Sc<sub>3</sub>CuO (space group Cmcm, no. 63) | r2SCAN | volume 16.2 Å³/atom
Ca2 O10 P2 U1 (space group C2/m) | PBEsol | volume 12.8 Å³/atom
RuPtP (space group F-43m, no. 216), -1% equibiaxial strain in (110) | r2SCAN | volume 14.3 Å³/atom
K3AlF6 (space group Fm-3m), started as Fm-3m | LDA | volume 14.6 Å³/atom
Ta<sub>5</sub>W<sub>4</sub> (space group I4/mmm, no. 139) | PBEsol | volume 16.7 Å³/atom
PbGeSe<sub>2</sub> (space group R-3m, no. 166) | PET-OMAD-S (machine-learned potential) | volume 24.8 Å³/atom
niobium digermanide (space group I4/mmm, no. 139), -0.75% equibiaxial strain in (001) | vdW-DF2 | volume 18.0 Å³/atom
Ti2CrCN2 (space group Fmm2), at 8 GPa | r2SCAN | volume 9.2 Å³/atom